tetragonal LaNi2B2C [I4/mmm] by DFT (r2SCAN) → net moment 0.00 μB per atom
cubic ScIr3C [Pm-3m] by DFT (r2SCAN) → net moment 0.00 μB per atom
hexagonal Ti3AlC2 [P63/mmc] by DFT-PBEsol → net moment 0.00 μB per atom
Cd3ZnS4 [I-42m] by HSE06+D3 → net moment 0.00 μB per atom